First-principles data

At the HSE12s level, the (001) surface of ZrTiN (C2/m) (19.7 Å film) shows a calculated band gap of 0.00 eV.